[r²SCAN] N-doped 4H-SiC (P6₃mc, 1.56% of Si sites substituted, 7.6×10²⁰ cm⁻³), periodic array of neutral dopants, site beside 4 C (quasi-cubic), at the undoped r2SCAN lattice, site symmetry m, no spin-orbit coupling (remark: not checked against measurements; another form is close in energy, and other methods may prefer it): M_tot per dopant = 1 μB, local spin moment m_N = 0.22 μB, magnetic moment on the nearest neighbors of N = 0.28 μB
[r2SCAN+rVV10] hydroxylated bixbyite In2O3(111), with 3.4 bridging OH per nm², after replacing 2.3 OH per nm² by Br, 1.78 nm² cell: avg. Bader partial charge prior to modification, surface In binding 1 added Br = 1.96 e, mean net atomic charge (Bader) after modification, surface In with 1 added Br neighbours = 1.91 e, avg. In-O back bond length, surface before modification, intact bonds, surface In with 1 added Br = 2.200 Å, post-modification average In–O back-bond distance (unbroken bonds) at surface In sites with 1 added Br = 2.183 Å
[r²SCAN] the CsCl-type NiAl(110) / 3.4 C atoms per nm² / CsCl-type NiAl(110) junction, listed from the bottom up, close-packed rows parallel (remark: an idealized interface): mean Bader charge of the interlayer's C atoms = -0.79 e, shortest C–Al interatomic distance = 2.22 Å, shortest C–Ni interatomic distance = 2.00 Å
[ωB97M-V//ωB97X-D3(BJ)] gas-phase dissociative electron attachment e⁻ + GaMe(Me-amd) → Ga(Me-amd) + CH3⁻, Me-amd: N,N'-dimethylacetamidinato (remark: not checked against measurements): thermochemical onset at 0 K = 1.19 eV